First-principles data

| formula | space group | case | functional | result | measured |
|---|---|---|---|---|---|
| ordered NiGe0.125Si0.875 | Cm | - | PBEsol | lattice parameter a 11.12 Å; b 6.666 Å; cell parameter along the c axis 5.175 Å; volumetric mass density 6.399 g/cm^3; mean distance to the closest neighbouring atom 2.273 Å; ∠(a, c) of the conventional cell 90.07 degrees | - |
| HfNbO6Pb2 | P4/mmm | - | PBEsol | lattice parameter a 4.071 Å; cell parameter along the c axis 8.158 Å; volumetric mass density 9.601 g/cm^3; mean distance to the closest neighbouring atom 2.194 Å; shortest Hf–neighbor distance in the first coordination shell 2.036 Å; maximum distance from Hf to its first-shell neighbors 2.072 Å | - |
| C2HfTa | P2/m | - | PBE | lattice parameter a 5.588 Å; b 3.225 Å; cell parameter along the c axis 7.890 Å; volumetric mass density 13.44 g/cm^3; mean distance to the closest neighbouring atom 2.262 Å; ∠(a, c) of the conventional cell 90.16 degrees | Ta0.5Hf0.5C (alloy, rock salt, Fm-3m): density = 13.6 g/cm³ (X-ray diffraction) |
| Nb2S8SnZr | P3m1 | -1.6% biaxial strain in the (0001) plane | PBE+D3(BJ) | lattice parameter a 3.438 Å; cell parameter along the c axis 23.11 Å; volumetric mass density 4.577 g/cm^3; mean distance to the closest neighbouring atom 2.505 Å; shortest Zr–neighbor distance in the first coordination shell 2.519 Å; maximum distance from Zr to its first-shell neighbors 2.521 Å | - |